Computed values

PBEsol run on BiRbO₂ [R3̄m, #166] finished: lattice constant a = 3.609 Å, lattice constant c = 19.44 Å, density = 7.417 g/cm³, mean distance to the nearest neighbour = 2.545 Å
LDA run on Sc₂YN₃ [C2/m, #12] finished: lattice constant a = 16.79 Å, lattice constant b = 3.232 Å, lattice constant c = 5.601 Å, density = 5.117 g/cm³, mean distance to the nearest neighbour = 2.253 Å, β of the conventional cell = 109.5 °
PBEsol run on ScTiBe₂Si₂ [P3̄m1, #164], at p = 4 GPa finished: lattice constant a = 3.751 Å, lattice constant c = 6.325 Å, density = 3.599 g/cm³, mean distance to the nearest neighbour = 2.331 Å
PBE run on RuIr2NbO8 [Cmm2] finished: lattice constant a = 6.505 Å, lattice constant b = 6.626 Å, lattice constant c = 6.226 Å, density = 8.743 g/cm³, mean distance to the nearest neighbour = 1.992 Å
PBEsol run on PZT 50/50 [P4/mmm, #123] finished: lattice constant a = 4.052 Å, lattice constant c = 8.020 Å, density = 8.189 g/cm³, mean distance to the nearest neighbour = 2.138 Å
PBEsol run on SnSiC2 [P3m1], P3m1 order with 25% unlike pairs finished: lattice constant a = 3.322 Å, lattice constant c = 10.93 Å, density = 5.430 g/cm³, mean distance to the nearest neighbour = 1.974 Å
PBEsol run on Rb6AuCuO2 [P-6m2], +2.4% biaxial strain in the (0001) plane finished: lattice constant a = 7.667 Å, lattice constant c = 6.854 Å, density = 3.833 g/cm³, mean distance to the nearest neighbour = 2.894 Å, shortest distance from Cu to its first shell of neighbours = 3.838 Å, longest distance from Cu to its first shell of neighbours = 4.745 Å
PBEsol run on L12 Ru₃Nb [Pm3̄m, #221], at p = 10 GPa finished: lattice constant a = 3.807 Å, density = 11.92 g/cm³, mean distance to the nearest neighbour = 2.692 Å, shortest distance from Ru to its first shell of neighbours = 2.692 Å, longest distance from Ru to its first shell of neighbours = 2.692 Å, change in volume = -3.127 %
PBE+D3(BJ) run on MoWTa₂Se₈ [P3m1, #156], uniaxial [112̄0] strain of +0.75% finished: lattice constant a = 3.352 Å, lattice constant c = 25.33 Å, density = 8.539 g/cm³, mean distance to the nearest neighbour = 2.560 Å, shortest distance from Mo to its first shell of neighbours = 2.538 Å, longest distance from Mo to its first shell of neighbours = 2.545 Å
PBE run on CrZrN2 [P4/mmm] finished: lattice constant a = 3.145 Å, lattice constant c = 4.406 Å, density = 6.525 g/cm³, mean distance to the nearest neighbour = 2.203 Å
PBE+D3(BJ) run on ReZrS₄ [P6̄m2, #187], (0001)-plane biaxial strain: -0.5% finished: lattice constant a = 3.362 Å, lattice constant c = 11.77 Å, density = 5.848 g/cm³, mean distance to the nearest neighbour = 2.472 Å, shortest distance from Zr to its first shell of neighbours = 2.531 Å, longest distance from Zr to its first shell of neighbours = 2.531 Å
PBEsol run on NbScC₂ [R3̄m, #166] finished: lattice constant a = 3.175 Å, lattice constant c = 15.78 Å, density = 5.852 g/cm³, mean distance to the nearest neighbour = 2.236 Å
PBEsol run on NbZrCN [P4/mmm, #123], (001)-plane biaxial strain: +0.5% finished: lattice constant a = 3.222 Å, lattice constant c = 4.471 Å, density = 7.520 g/cm³, mean distance to the nearest neighbour = 2.236 Å, shortest distance from Nb to its first shell of neighbours = 2.236 Å, longest distance from Nb to its first shell of neighbours = 2.278 Å
PBEsol run on MgZnTe2 [P3m1], -1.2% biaxial strain in the (0001) plane finished: lattice constant a = 4.342 Å, lattice constant c = 22.08 Å, density = 4.765 g/cm³, mean distance to the nearest neighbour = 2.668 Å, shortest distance from Mg to its first shell of neighbours = 2.728 Å, longest distance from Mg to its first shell of neighbours = 2.791 Å
PBE run on VAlAg₄O₆ [F222, #22], uniaxial [010] strain of +3% finished: lattice constant a = 7.791 Å, lattice constant b = 8.471 Å, lattice constant c = 18.38 Å, density = 6.631 g/cm³, mean distance to the nearest neighbour = 1.985 Å, shortest distance from V to its first shell of neighbours = 1.842 Å
PBEsol run on manganese thiochromite [C2/m, #12] finished: lattice constant a = 12.42 Å, lattice constant b = 3.407 Å, lattice constant c = 5.924 Å, density = 4.328 g/cm³, mean distance to the nearest neighbour = 2.344 Å, β of the conventional cell = 118.4 °